Simulation summary

Within optB88-vdW//rev-vdW-DF2, CO* elimination from Ir(acac)(CO)2* to Ir(acac)(CO)* on Ir(211) precovered by 2.2 B per nm² (1.82 nm² cell, acac: acetylacetonate) (remark: the same calculation in rev-vdW-DF2 missed its lab check on clean surfaces' barriers; it binds differently on the clean surface) is found to have a transition-state destabilization relative to the clean surface, both energies referenced to the gas (positive = less stable) of 0.90 eV.
Cu on Al's site at the P core of the 30° Shockley partial in AlP in F-43m (Burgers vector 1/6⟨112⟩, line along ⟨110⟩, glide plane (111), core structure: glide set, with its core atoms paired along the line, one defect per 15.5 Å of line) was studied in r2SCAN meta-GGA (remark: not checked against measurements; includes the potential of a charged line, which depends on the cell), where its (-1/-2) transition level above the bulk valence band maximum for the defect at the dislocation core equals 1.35 eV.